We ran r2SCAN+rVV10 with HSE06 band edges on P63mc ZnO(11-20) on Pna21 CdP2(100) and found that its valence offset (film less substrate) is -1.77 eV and its conduction offset (film less substrate) is -1.36 eV. We ran r2SCAN+rVV10 with HSE06 band edges on Ca2SiO4(010) grown on RbYS2(10-14) and found that its valence offset (film less substrate) is -1.78 eV and its conduction offset (film less substrate) is 0.930 eV. When P63mc GaN(10-10) on P63mc AlN(10-10) is calculated with r2SCAN+rVV10 with HSE06 band edges, the valence offset (film less substrate) is 0.785 eV and the conduction offset (film less substrate) is -1.66 eV. In the lab, the interface of AlN with GaN shows a valence band offset of 0.7 eV (in size, XPS). In the lab, the interface of AlN with GaN (zincblende) shows a conduction band offset of 1.4 eV (in size, at Gamma point). When InSbS3(001) grown on PbTe(111) is calculated with r2SCAN+rVV10 with HSE06 band edges, the valence offset (film less substrate) is -1.97 eV and the conduction offset (film less substrate) is -0.198 eV. We ran r2SCAN+rVV10 with HSE06 band edges on CaTe(100) grown on GaP(110) and found that its valence offset (film less substrate) is 0.394 eV and its conduction offset (film less substrate) is 0.205 eV. When CdCN2(01-12) grown on AgScO2(0001) is calculated with r2SCAN+rVV10 with HSE06 band edges, the valence offset (film less substrate) is -1.80 eV and the conduction offset (film less substrate) is -1.72 eV. We ran r2SCAN+rVV10 with HSE06 band edges on RbO(001) grown on monoclinic Ga2O3(100) and found that its valence offset (film less substrate) is 3.07 eV and its conduction offset (film less substrate) is 2.40 eV. We ran r2SCAN+rVV10 with HSE06 band edges on InGaZnO4(11-20) grown on RuAs2(010) and found that its valence offset (film less substrate) is -1.83 eV and its conduction offset (film less substrate) is 0.162 eV. We ran r2SCAN+rVV10 with HSE06 band edges on Sr2Si(100) grown on AlInN2(010) [wurtzite (10-10)] and found that its valence offset (film less substrate) is 1.31 eV and its conduction offset (film less substrate) is -0.417 eV. We ran r2SCAN+rVV10 with HSE06 band edges on Fd-3m MgAl2O4(100) on P-4m2 InGaAs2(112) [zincblende (110)], fit 4 and found that its valence offset (film less substrate) is -4.86 eV and its conduction offset (film less substrate) is 1.85 eV. We ran r2SCAN+rVV10 with HSE06 band edges on CuInSe2(101) grown on hexagonal Si3N4(11-20) and found that its valence offset (film less substrate) is 1.94 eV and its conduction offset (film less substrate) is -3.10 eV. When CrCl3(0001) grown on hexagonal MoTe2(0001) is calculated with r2SCAN+rVV10 with HSE06 band edges, the valence offset (film less substrate) is -2.85 eV and the conduction offset (film less substrate) is -0.148 eV.